[GGA-PBEsol] In2S (C2/m): mean distance from the S site to its 5 nearest neighbours = 2.736 Å